First-principles data

formula & symmetry & case & method & result \\
\hline
Ti2SiN & #194 & neutral vacancy on the Ti sublattice, cell size N_atoms = 32 & MVS & N(E) within ~0.4 eV of E_F 0.406 states/eV per atom \\
Pd3S & #63 & Te on the S site, 25% Te doping & PBEsol & N(E) within ~0.4 eV of E_F 0.593 states/eV per atom \\
CuZn15 & #187 & - & WC & N(E) within ~0.4 eV of E_F 0.188 states/eV per atom \\
NbRh & #123 & Pd on the Rh site, 12.5% Pd doping & HSE12s & N(E) within ~0.4 eV of E_F 0.685 states/eV per atom \\
PtNi3Cu2Al4 & #156 & Ga on the Al site (next to 3 Al, 2 Ni and 3 Pt), sublattice concentration 1/16 & PBEsol & N(E) within ~0.4 eV of E_F 0.487 states/eV per atom \\
Ti2NbMo5 & #139 & - & PBEsol & N(E) within ~0.4 eV of E_F 1.002 states/eV per atom; excess enthalpy over a mechanical mixture of Im-3m Ti3Mo5 and Im-3m Nb3Mo5 -4.652 meV atom⁻¹ \\
Zr6FeAl2 & #189 & - & r2SCAN & N(E) within ~0.4 eV of E_F 1.002 states/eV per atom \\
Ag2Cu5Al5 & #156 & Au on the Ag site (next to 9 Ag and 3 Cu), sublattice concentration 1/8 & mTASK & N(E) within ~0.4 eV of E_F 0.269 states/eV per atom \\